DFT results

Formula, Symmetry, Case, Theory, Remark, Result
orthorhombic HfPtGe2, Pmn21, "(100)-oriented surface, slab thickness = 5.7 Å", r2SCAN+SOC, -, WF 4.44 eV
tetragonal MoAs, I41md, "(110)-oriented surface, slab thickness = 5.9 Å", GGA-PBEsol, -, average distance from each atom to its closest neighbor 2.494 Å; film thickness t from the outermost nuclear positions 4.788 Å; shortest interatomic contact 2.433 Å
CoAg, P4/mmm, -, GGA-PBEsol, -, net spin moment 0.87 Bohr magnetons per atom
ZrTi2N3, Immm, "(001) surface, 13.9 Å film", GGA-PBE, -, WF 3.33 eV
rhombohedral PbGeCSi, R3m, "(11-20)-oriented surface, slab thickness = 7.7 Å", GGA-PBE, doubtful, electronic DOS in a window of about ±0.2 eV centered on the Fermi energy 0.161 states/eV per atom
orthorhombic PtPdGeSi, Pmn21, -, LDA, -, electronic DOS in a window of about ±0.2 eV centered on the Fermi energy 0.247 states/eV per atom
monoclinic Ca2Sn2SiGeO10, C2, -, LDA, -, atomic volume 12.1 Å^3/atom
Ba2SrPbF4Cl2I2, Pm, -, GGA-PBEsol, doubtful, directionally averaged hole effective mass (harmonic mean) 1.077 m_0
orthorhombic InGa2PAs2, Imm2, "(100)-oriented surface, slab thickness = 6.1 Å", GGA-PBEsol, -, ionisation energy 5.14 eV
rhombohedral ordered AlP0.75Sb0.25, R3m, "germanium dopant on an aluminum site (site 4 of 4), on 1 of 16 sublattice sites", rVV10, doubtful: it includes the strain energy of another functional's geometry, ΔE_sub 1.87 eV
KSnAs, -, "(10-10)-cut slab, roughly 7 angstroms thick", WC, -, calculated E_gap 0.44 eV
monoclinic Co2NiSn2S2, C2/m, -, GGA-PBE, -, electronic DOS in a window of about ±0.4 eV centered on the Fermi energy 0.624 states/eV per atom; spin polarization near the Fermi level 1.71 %; maximum spin magnetic moment on a single atom 0.312 Bohr magnetons